When gaseous MgH(iPr) (name: hydrido(isopropyl)magnesium) is calculated with ωB97M-V//ωB97X-D3(BJ), the Mg 3s character of the added electron's orbital in the geometry-optimised anion is 36 %, the H 1s character of the added electron's orbital in the geometry-optimised anion is 11 %, the C 2p character of the added electron's orbital in the geometry-optimised anion is 6 %, the proportion of the additional electron's orbital in the relaxed negative ion not described by the free atoms' occupied shells is 45 % and the r.m.s. radius of the attached electron's orbital in the geometry-optimised anion is 2.9 Å.
We ran ωB97M-V//ωB97X-D3(BJ) on gaseous Mg(OH)(OtBu) (name: (tert-butoxo)(hydroxo)magnesium) and found that its Mg 3s character of the added electron's orbital in the geometry-optimised anion is 59 %, its O 2p character of the added electron's orbital in the geometry-optimised anion is 6 %, its proportion of the additional electron's orbital in the relaxed negative ion not described by the free atoms' occupied shells is 32 % and its r.m.s. radius of the attached electron's orbital in the geometry-optimised anion is 2.6 Å.